Simulation summary

Formula  Symmetry  System  Theory  Remark  Substitution energy [eV]
Sc2GaAlN4  Pm  Cd substituting for Ga, 1 in 4  SCAN+rVV10  doubtful: it includes the strain energy of another functional's geometry  3.36
ordered Cd₀.₅Zn₀.₅Se₀.₅Te₀.₅  I2₁2₁2₁  point defect P_Se (site 2 of 2), 1 out of 8  DFT-r2SCAN  -  1.91
In2 Nb1 Se6 Ta2  C2  point defect Pb_Ta, 1 out of 6  DFT-HSE06  doubtful: the cells may differ in a second way, such as a distortion that only some of them made, so their differences needn't come from the stated change  3.56
Ca1 S4 Sn3  Cmmm  point defect P_S (next to 2 Ca and 4 Sn), 1 out of 16  r2SCAN+SOC  doubtful: it includes the strain energy of another functional's geometry  1.36
Cs2 Sb1 Tl1  Imm2  point defect As_Sb, 1 out of 9  DFT-r2SCAN  -  0.14
Cu1 Ga2 Li1 Se4  I4̄2m  point defect Zn_Ga, 1 out of 10  DFT-PBEsol  -  0.50
Rb2Sb2SSe3  P1  Bi substituting for Se (site 2 of 3), 1 in 12  r2SCAN+D3(BJ)  doubtful: it includes the strain energy of another functional's geometry  2.31
Ge1 Pd2  P31m  point defect As_Pd (11-fold site), 1 out of 18  DFT-PBEsol  -  1.56
Hf1 Se1  I4₁md  point defect Ti_Hf, 1 out of 18  DFT-HSE06  doubtful: it includes the strain energy of another functional's geometry  0.21
NiAl2O4  I41/amd  Si substituting for O, 1 in 16  DFT-PBEsol  -  5.28
ordered MoS₀.₅Se₀.₇₅Te₀.₇₅  P1  point defect Cl_Te (site 3 of 3), 1 out of 6  HSE06+D3(BJ)  doubtful: a missing or small moment may come from starting with too little spin, or none  0.47
Mg3Nb6O11  P-3m1  Ca substituting for Mg (4-fold site), 1 in 6  MS-B86bl  doubtful: it includes the strain energy of another functional's geometry  -0.18
W7Mo5  Cmmm  Re substituting for W (site 2 of 3), 1 in 14  DFT-r2SCAN  -  0.06
orthorhombic SiSe₂  -  point defect Li_Si, 1 out of 12  HSE06+D3(BJ)  doubtful: it includes the strain energy of another functional's geometry  2.84
akimotoite (MgSiO₃)  R3̄  point defect W_Si, 1 out of 8  DFT-HSE06  doubtful: it includes the strain energy of another functional's geometry  4.98
eitelite Na₂MgC₂O₆  -  point defect Ga_C, 1 out of 8  DFT (LDA)  doubtful: it includes the strain energy of another functional's geometry  3.92
Zr3AlC2 MAX phase  P63/mmc  Hg substituting for Al, 1 in 6  DFT-r2SCAN  -  0.33
cubic antiperovskite Ca₃GeO  Pm3̄m  point defect Se_O, 1 out of 8  DFT-r2SCAN  -  5.22
C7 Nb1 Zr6  R3̄m  point defect Hf_Zr (site 1 of 3), 1 out of 18  MACE-MPA-0 (machine-learned potential)  -  -0.28
clinoenstatite-type MgGeO₃  -  point defect Sc_Mg (site 2 of 2), 1 out of 8  r2SCAN+rVV10  doubtful: it includes the strain energy of another functional's geometry  -0.22
Ga1 Mg6 Zn1  Amm2  point defect Cd_Ga, 1 out of 8  DFT-PBEsol  doubtful  -0.07
B4 U1 W1  Cmmm  point defect Zr_U, 1 out of 4  DFT-HSE06  doubtful: it includes the strain energy of another functional's geometry  0.31
BeZnS2  P-4m2  P substituting for S, 1 in 16  DFT-HSE06  -  2.80
Al1 N2 Ru1 Ti4  P6̄m2  point defect Ir_Ru, 1 out of 4  r2SCAN+SOC  doubtful: it includes the strain energy of another functional's geometry  -0.81
rhombohedral BiFeO₃  -  point defect Co_Fe, 1 out of 6  DFT-r2SCAN  -  1.51
Mg2NF  I41/amd  As substituting for N, 1 in 10  DFT-r2SCAN  doubtful: two programs disagree under PBEsol  3.16
Ge1 Na1 Sb1  P6₃mc  point defect Sn_Sb, 1 out of 8  DFT-HSE06  doubtful: it includes the strain energy of another functional's geometry  0.67
stannite Cu₂CdSnTe₄  -  point defect Mo_Cd, 1 out of 4  DFT-PBEsol  -  2.46
LaBS3  C2/m  Zn substituting for B, 1 in 8  DFT-PBEsol  -  1.04
Y2Ir4CuP3  P-4m2  S substituting for P (4-fold site), 1 in 12  MACE-MPA-0 (machine-learned potential)  -  0.91
In3NAsSb  Imm2  Cd substituting for In (site 1 of 3), 1 in 15  DFT-r2SCAN  -  -0.02
Hf2PtSe3Te3  -  S substituting for Se (site 2 of 3) in a sheet, 1 in 9  DFT-PBEsol  -  -0.33